Relaxed structures from a DFT study of CH2CH2C(O)CHCCCH adsorbed on Ir(100)

They can include metastable forms and reference structures, such as a clean host or a free molecule. Learned potentials proposed many of the starting structures, and made any amorphous part.

A slab (C7H6Ir80O), relaxed in rev-vdW-DF2 with the first 48 atoms held:
94
Lattice="10.9144 0 0 0 10.9144 0 0 0 25" pbc="T T F"
Ir 0 0 6
Ir 2.729 0 6
Ir 5.457 0 6
Ir 8.186 0 6
Ir 0 2.729 6
Ir 2.729 2.729 6
Ir 5.457 2.729 6
Ir 8.186 2.729 6
Ir 0 5.457 6
Ir 2.729 5.457 6
Ir 5.457 5.457 6
Ir 8.186 5.457 6
Ir 0 8.186 6
Ir 2.729 8.186 6
Ir 5.457 8.186 6
Ir 8.186 8.186 6
Ir 1.364 1.364 7.929
Ir 4.093 1.364 7.929
Ir 6.822 1.364 7.929
Ir 9.55 1.364 7.929
Ir 1.364 4.093 7.929
Ir 4.093 4.093 7.929
Ir 6.822 4.093 7.929
Ir 9.55 4.093 7.929
Ir 1.364 6.822 7.929
Ir 4.093 6.822 7.929
Ir 6.822 6.822 7.929
Ir 9.55 6.822 7.929
Ir 1.364 9.55 7.929
Ir 4.093 9.55 7.929
Ir 6.822 9.55 7.929
Ir 9.55 9.55 7.929
Ir 0 0 9.859
Ir 2.729 0 9.859
Ir 5.457 0 9.859
Ir 8.186 0 9.859
Ir 0 2.729 9.859
Ir 2.729 2.729 9.859
Ir 5.457 2.729 9.859
Ir 8.186 2.729 9.859
Ir 0 5.457 9.859
Ir 2.729 5.457 9.859
Ir 5.457 5.457 9.859
Ir 8.186 5.457 9.859
Ir 0 8.186 9.859
Ir 2.729 8.186 9.859
Ir 5.457 8.186 9.859
Ir 8.186 8.186 9.859
Ir 1.353 1.366 11.816
Ir 4.089 1.37 11.819
Ir 6.824 1.356 11.808
Ir 9.541 1.352 11.826
Ir 1.372 4.084 11.81
Ir 4.094 4.104 11.826
Ir 6.817 4.094 11.818
Ir 9.559 4.087 11.794
Ir 1.375 6.819 11.802
Ir 4.112 6.841 11.846
Ir 6.822 6.81 11.826
Ir 9.548 6.832 11.807
Ir 6.822 9.528 11.821
Ir 9.527 9.543 11.838
Ir 1.352 9.557 11.804
Ir 4.085 9.565 11.809
Ir 2.697 0.001 13.633
Ir 2.72 2.734 13.638
Ir 10.909 2.736 13.635
Ir 8.229 5.424 13.608
Ir 0.013 5.455 13.627
Ir 2.717 5.46 13.639
Ir 0.033 8.176 13.633
Ir 2.71 8.194 13.637
Ir 10.902 10.91 13.64
Ir 5.376 0.013 13.711
Ir 8.205 2.743 13.702
Ir 5.436 2.756 13.685
Ir 5.466 5.467 13.711
Ir 8.261 8.123 13.698
Ir 5.434 8.154 13.727
Ir 8.209 10.854 13.815
C 6.783 0.908 15.132
C 6.816 2.315 15.213
C 6.803 10.472 15.302
O 7.717 7.769 15.605
C 6.388 7.996 15.697
C 5.958 9.389 15.726
C 5.743 5.549 15.825
H 6.753 5.151 16.019
H 6.808 2.843 16.174
H 5.008 4.857 16.261
H 5.081 9.639 16.33
C 5.602 6.938 16.447
H 4.543 7.24 16.476
H 5.973 6.909 17.494

A slab (C7H6Ir80O), relaxed in rev-vdW-DF2 with the first 48 atoms held:
94
Lattice="10.9144 0 0 0 10.9144 0 0 0 25" pbc="T T F"
Ir 0 0 6
Ir 2.729 0 6
Ir 5.457 0 6
Ir 8.186 0 6
Ir 0 2.729 6
Ir 2.729 2.729 6
Ir 5.457 2.729 6
Ir 8.186 2.729 6
Ir 0 5.457 6
Ir 2.729 5.457 6
Ir 5.457 5.457 6
Ir 8.186 5.457 6
Ir 0 8.186 6
Ir 2.729 8.186 6
Ir 5.457 8.186 6
Ir 8.186 8.186 6
Ir 1.364 1.364 7.929
Ir 4.093 1.364 7.929
Ir 6.822 1.364 7.929
Ir 9.55 1.364 7.929
Ir 1.364 4.093 7.929
Ir 4.093 4.093 7.929
Ir 6.822 4.093 7.929
Ir 9.55 4.093 7.929
Ir 1.364 6.822 7.929
Ir 4.093 6.822 7.929
Ir 6.822 6.822 7.929
Ir 9.55 6.822 7.929
Ir 1.364 9.55 7.929
Ir 4.093 9.55 7.929
Ir 6.822 9.55 7.929
Ir 9.55 9.55 7.929
Ir 0 0 9.859
Ir 2.729 0 9.859
Ir 5.457 0 9.859
Ir 8.186 0 9.859
Ir 0 2.729 9.859
Ir 2.729 2.729 9.859
Ir 5.457 2.729 9.859
Ir 8.186 2.729 9.859
Ir 0 5.457 9.859
Ir 2.729 5.457 9.859
Ir 5.457 5.457 9.859
Ir 8.186 5.457 9.859
Ir 0 8.186 9.859
Ir 2.729 8.186 9.859
Ir 5.457 8.186 9.859
Ir 8.186 8.186 9.859
Ir 9.557 1.344 11.797
Ir 1.38 1.375 11.829
Ir 6.799 1.372 11.82
Ir 1.368 4.104 11.822
Ir 4.108 4.108 11.843
Ir 6.823 4.079 11.791
Ir 9.575 4.075 11.786
Ir 1.348 6.822 11.84
Ir 4.093 6.808 11.833
Ir 6.811 6.829 11.817
Ir 9.539 6.821 11.799
Ir 9.558 9.542 11.809
Ir 1.362 9.55 11.817
Ir 4.081 9.558 11.796
Ir 6.818 9.558 11.794
Ir 4.108 1.403 11.852
Ir 8.227 2.683 13.6
Ir 10.903 2.722 13.628
Ir 2.725 8.193 13.642
Ir 5.435 8.242 13.621
Ir 0.003 10.903 13.638
Ir 2.731 10.897 13.637
Ir 5.455 10.897 13.636
Ir 8.185 10.904 13.625
Ir 2.702 2.701 13.706
Ir 5.515 2.707 13.726
Ir 8.187 5.304 13.67
Ir 2.711 5.458 13.705
Ir 10.866 5.479 13.712
Ir 10.884 8.161 13.732
Ir 8.168 8.265 13.707
Ir 5.39 5.577 13.825
C 8.614 6.851 15.116
C 10.087 6.838 15.178
C 7.569 5.934 15.417
H 2.801 3.178 15.494
C 2.787 4.379 15.52
O 5.753 3.351 15.637
C 5.335 4.632 15.74
C 6.243 5.804 15.889
H 1.832 4.52 16.047
H 10.575 6.813 16.166
C 3.972 4.766 16.411
H 5.845 6.618 16.507
H 3.817 5.813 16.713
H 3.984 4.146 17.329

A slab (C7H6Ir80O), relaxed in rev-vdW-DF2 with the first 48 atoms held:
94
Lattice="10.9144 0 0 0 10.9144 0 0 0 25" pbc="T T F"
Ir 0 0 6
Ir 2.729 0 6
Ir 5.457 0 6
Ir 8.186 0 6
Ir 0 2.729 6
Ir 2.729 2.729 6
Ir 5.457 2.729 6
Ir 8.186 2.729 6
Ir 0 5.457 6
Ir 2.729 5.457 6
Ir 5.457 5.457 6
Ir 8.186 5.457 6
Ir 0 8.186 6
Ir 2.729 8.186 6
Ir 5.457 8.186 6
Ir 8.186 8.186 6
Ir 1.364 1.364 7.929
Ir 4.093 1.364 7.929
Ir 6.822 1.364 7.929
Ir 9.55 1.364 7.929
Ir 1.364 4.093 7.929
Ir 4.093 4.093 7.929
Ir 6.822 4.093 7.929
Ir 9.55 4.093 7.929
Ir 1.364 6.822 7.929
Ir 4.093 6.822 7.929
Ir 6.822 6.822 7.929
Ir 9.55 6.822 7.929
Ir 1.364 9.55 7.929
Ir 4.093 9.55 7.929
Ir 6.822 9.55 7.929
Ir 9.55 9.55 7.929
Ir 0 0 9.859
Ir 2.729 0 9.859
Ir 5.457 0 9.859
Ir 8.186 0 9.859
Ir 0 2.729 9.859
Ir 2.729 2.729 9.859
Ir 5.457 2.729 9.859
Ir 8.186 2.729 9.859
Ir 0 5.457 9.859
Ir 2.729 5.457 9.859
Ir 5.457 5.457 9.859
Ir 8.186 5.457 9.859
Ir 0 8.186 9.859
Ir 2.729 8.186 9.859
Ir 5.457 8.186 9.859
Ir 8.186 8.186 9.859
Ir 1.39 1.382 11.829
Ir 6.814 1.369 11.83
Ir 9.552 1.359 11.805
Ir 1.366 4.096 11.809
Ir 4.101 4.081 11.829
Ir 6.824 4.09 11.829
Ir 9.551 4.083 11.824
Ir 1.355 6.824 11.805
Ir 4.095 6.829 11.801
Ir 6.83 6.818 11.812
Ir 9.547 6.814 11.815
Ir 6.816 9.543 11.804
Ir 9.535 9.537 11.799
Ir 1.363 9.554 11.805
Ir 4.077 9.561 11.822
Ir 4.086 1.366 11.853
Ir 0.002 5.441 13.635
Ir 2.735 5.514 13.615
Ir 5.461 5.474 13.634
Ir 8.187 5.455 13.64
Ir 2.724 8.187 13.636
Ir 5.454 8.184 13.631
Ir 8.178 8.182 13.635
Ir 10.91 8.169 13.626
Ir 5.46 10.883 13.632
Ir 5.479 2.717 13.713
Ir 8.196 2.723 13.705
Ir 2.77 2.845 13.708
Ir 10.906 10.829 13.686
Ir 2.723 10.905 13.732
Ir 8.161 10.898 13.699
Ir 0.038 2.72 13.783
C 0.566 1.235 15.241
C 8.707 1.335 15.219
C 10.128 1.31 15.161
C 1.875 0.758 15.695
C 2.916 1.779 15.833
C 5.312 2.54 15.829
O 2.57 3.04 15.751
H 4.618 0.476 16.12
H 8.186 1.33 16.186
H 6.312 2.325 16.226
H 5.019 3.549 16.157
C 4.308 1.511 16.348
H 1.88 10.827 16.395
H 4.249 1.596 17.455

A slab (C7H6Ir80O), relaxed in rev-vdW-DF2 with the first 48 atoms held:
94
Lattice="10.9144 0 0 0 10.9144 0 0 0 25" pbc="T T F"
Ir 0 0 6
Ir 2.729 0 6
Ir 5.457 0 6
Ir 8.186 0 6
Ir 0 2.729 6
Ir 2.729 2.729 6
Ir 5.457 2.729 6
Ir 8.186 2.729 6
Ir 0 5.457 6
Ir 2.729 5.457 6
Ir 5.457 5.457 6
Ir 8.186 5.457 6
Ir 0 8.186 6
Ir 2.729 8.186 6
Ir 5.457 8.186 6
Ir 8.186 8.186 6
Ir 1.364 1.364 7.929
Ir 4.093 1.364 7.929
Ir 6.822 1.364 7.929
Ir 9.55 1.364 7.929
Ir 1.364 4.093 7.929
Ir 4.093 4.093 7.929
Ir 6.822 4.093 7.929
Ir 9.55 4.093 7.929
Ir 1.364 6.822 7.929
Ir 4.093 6.822 7.929
Ir 6.822 6.822 7.929
Ir 9.55 6.822 7.929
Ir 1.364 9.55 7.929
Ir 4.093 9.55 7.929
Ir 6.822 9.55 7.929
Ir 9.55 9.55 7.929
Ir 0 0 9.859
Ir 2.729 0 9.859
Ir 5.457 0 9.859
Ir 8.186 0 9.859
Ir 0 2.729 9.859
Ir 2.729 2.729 9.859
Ir 5.457 2.729 9.859
Ir 8.186 2.729 9.859
Ir 0 5.457 9.859
Ir 2.729 5.457 9.859
Ir 5.457 5.457 9.859
Ir 8.186 5.457 9.859
Ir 0 8.186 9.859
Ir 2.729 8.186 9.859
Ir 5.457 8.186 9.859
Ir 8.186 8.186 9.859
Ir 1.359 1.36 11.825
Ir 4.099 1.37 11.798
Ir 6.828 1.35 11.816
Ir 9.563 1.354 11.833
Ir 1.345 4.07 11.847
Ir 4.101 4.097 11.818
Ir 6.83 4.083 11.814
Ir 9.555 4.107 11.808
Ir 1.366 6.804 11.807
Ir 4.094 6.81 11.805
Ir 6.817 6.823 11.809
Ir 9.547 6.836 11.811
Ir 1.367 9.54 11.806
Ir 4.101 9.544 11.796
Ir 6.832 9.55 11.808
Ir 9.541 9.573 11.849
Ir 2.742 2.716 13.638
Ir 2.731 5.462 13.639
Ir 10.911 5.475 13.642
Ir 0.005 8.161 13.626
Ir 2.736 8.174 13.626
Ir 5.451 8.185 13.625
Ir 8.179 8.21 13.647
Ir 2.748 10.896 13.614
Ir 5.427 10.855 13.619
Ir 0.045 2.722 13.704
Ir 8.168 2.824 13.695
Ir 5.447 5.477 13.713
Ir 8.174 5.509 13.696
Ir 0.06 10.862 13.693
Ir 8.199 0.003 13.825
Ir 5.376 2.651 13.798
C 6.774 2.178 15.243
C 6.799 3.544 15.171
C 6.818 4.964 15.232
O 9.473 2.263 15.319
C 8.942 1.021 15.633
C 7.484 0.962 15.681
C 0.276 10.858 15.809
H 0.956 0.776 16.044
H 0.748 9.922 16.133
H 6.814 5.496 16.191
H 6.995 0.271 16.374
C 9.826 0.138 16.469
H 9.317 10.085 16.602
H 9.945 0.602 17.47

A slab (C7H6Ir80O), relaxed in rev-vdW-DF2 with the first 48 atoms held:
94
Lattice="10.9144 0 0 0 10.9144 0 0 0 25" pbc="T T F"
Ir 0 0 6
Ir 2.729 0 6
Ir 5.457 0 6
Ir 8.186 0 6
Ir 0 2.729 6
Ir 2.729 2.729 6
Ir 5.457 2.729 6
Ir 8.186 2.729 6
Ir 0 5.457 6
Ir 2.729 5.457 6
Ir 5.457 5.457 6
Ir 8.186 5.457 6
Ir 0 8.186 6
Ir 2.729 8.186 6
Ir 5.457 8.186 6
Ir 8.186 8.186 6
Ir 1.364 1.364 7.929
Ir 4.093 1.364 7.929
Ir 6.822 1.364 7.929
Ir 9.55 1.364 7.929
Ir 1.364 4.093 7.929
Ir 4.093 4.093 7.929
Ir 6.822 4.093 7.929
Ir 9.55 4.093 7.929
Ir 1.364 6.822 7.929
Ir 4.093 6.822 7.929
Ir 6.822 6.822 7.929
Ir 9.55 6.822 7.929
Ir 1.364 9.55 7.929
Ir 4.093 9.55 7.929
Ir 6.822 9.55 7.929
Ir 9.55 9.55 7.929
Ir 0 0 9.859
Ir 2.729 0 9.859
Ir 5.457 0 9.859
Ir 8.186 0 9.859
Ir 0 2.729 9.859
Ir 2.729 2.729 9.859
Ir 5.457 2.729 9.859
Ir 8.186 2.729 9.859
Ir 0 5.457 9.859
Ir 2.729 5.457 9.859
Ir 5.457 5.457 9.859
Ir 8.186 5.457 9.859
Ir 0 8.186 9.859
Ir 2.729 8.186 9.859
Ir 5.457 8.186 9.859
Ir 8.186 8.186 9.859
Ir 1.359 1.37 11.801
Ir 4.108 1.371 11.835
Ir 9.538 1.352 11.822
Ir 1.368 4.1 11.815
Ir 4.092 4.085 11.827
Ir 6.816 4.091 11.838
Ir 9.553 4.093 11.807
Ir 1.366 6.812 11.809
Ir 4.097 6.816 11.816
Ir 6.831 6.824 11.808
Ir 9.561 6.806 11.803
Ir 1.359 9.545 11.799
Ir 9.551 9.548 11.802
Ir 4.08 9.562 11.801
Ir 6.808 9.564 11.837
Ir 6.822 1.355 11.857
Ir 0.009 0.003 13.632
Ir 2.684 0.002 13.618
Ir 0 2.729 13.631
Ir 2.712 2.728 13.637
Ir 8.218 2.748 13.636
Ir 2.729 5.455 13.64
Ir 10.91 5.451 13.639
Ir 0.033 8.183 13.62
Ir 2.729 8.184 13.628
Ir 5.367 0.005 13.688
Ir 8.205 0.023 13.739
Ir 5.471 2.736 13.729
Ir 5.468 5.464 13.709
Ir 8.175 5.467 13.723
Ir 5.397 8.158 13.707
Ir 8.316 8.214 13.723
C 6.758 7.598 15.141
C 6.792 6.14 15.196
C 7.515 8.723 15.444
O 5.36 10.609 15.725
C 5.656 2.5 15.842
C 7.705 10.124 15.774
C 6.582 0.134 15.87
H 7.749 1.926 16.187
H 4.66 2.161 16.162
H 5.824 3.509 16.244
H 6.823 5.64 16.175
C 6.729 1.551 16.381
H 8.6 10.358 16.363
H 6.613 1.486 17.485
